Computed values

When the Be–Nb pair (neutral atoms, isolated) (classical trajectories on the repulsive branch of the lowest potential curve found, at the stated c.m. energy) is calculated with scalar-relativistic ωB97M-V (remark: not checked against measurements), the transport cross section at 100 eV is 2.22 Å², the transport cross section at 300 eV is 1.20 Å², the transport cross section at 1000 eV is 0.529 Å² and the transport cross section at 3000 eV is 0.212 Å².
We ran scalar-relativistic ωB97M-V on an isolated pair of neutral H and Y atoms (lowest electronic state found, classical scattering by the repulsive part of the potential, by centre-of-mass energy) (remark: not checked against measurements) and found that its transport cross section at 100 eV is 1.11 Å², its transport cross section at 300 eV is 0.492 Å², its transport cross section at 1000 eV is 0.161 Å² and its transport cross section at 3000 eV is 0.0506 Å².
We ran scalar-relativistic LDA on the Sn–Ba pair (neutral atoms, isolated) (classical trajectories on the repulsive branch of the lowest potential curve found, at the stated c.m. energy) (remark: not checked against measurements) and found that its transport cross section at 100 eV is 6.03 Å², its transport cross section at 300 eV is 3.77 Å², its transport cross section at 1000 eV is 2.11 Å² and its transport cross section at 3000 eV is 1.13 Å².
When the S–Ta pair (neutral atoms, isolated) (classical trajectories on the repulsive branch of the lowest potential curve found, at the stated c.m. energy) is calculated with scalar-relativistic CCSD(T) (remark: not checked against measurements; less sure, as one determinant describes the pair poorly), the transport cross section at 100 eV is 4.04 Å², the transport cross section at 300 eV is 2.50 Å² and the transport cross section at 1000 eV is 1.32 Å².
When the Ti–In pair (neutral atoms, isolated) (classical trajectories on the repulsive branch of the lowest potential curve found, at the stated c.m. energy) is calculated with scalar-relativistic r²SCAN (remark: not checked against measurements), the transport cross section at 100 eV is 4.47 Å², the transport cross section at 300 eV is 2.67 Å², the transport cross section at 1000 eV is 1.41 Å² and the transport cross section at 3000 eV is 0.726 Å².
We ran scalar-relativistic LDA on an isolated pair of neutral Sc and Mn atoms (lowest electronic state found, classical scattering by the repulsive part of the potential, by centre-of-mass energy) (remark: not checked against measurements) and found that its transport cross section at 100 eV is 2.82 Å², its transport cross section at 300 eV is 1.77 Å², its transport cross section at 1000 eV is 0.974 Å² and its transport cross section at 3000 eV is 0.474 Å².
We ran scalar-relativistic MP2 on the F–Ga pair (neutral atoms, isolated) (classical trajectories on the repulsive branch of the lowest potential curve found, at the stated c.m. energy) (remark: not checked against measurements) and found that its transport cross section at 100 eV is 2.49 Å², its transport cross section at 300 eV is 1.46 Å², its transport cross section at 1000 eV is 0.688 Å² and its transport cross section at 3000 eV is 0.314 Å².
When the P–Ti pair (neutral atoms, isolated) (classical trajectories on the repulsive branch of the lowest potential curve found, at the stated c.m. energy) is calculated with scalar-relativistic CCSD(T) (remark: not checked against measurements; less sure, as one determinant describes the pair poorly), the transport cross section at 100 eV is 3.18 Å², the transport cross section at 300 eV is 1.89 Å², the transport cross section at 1000 eV is 0.850 Å² and the transport cross section at 3000 eV is 0.376 Å².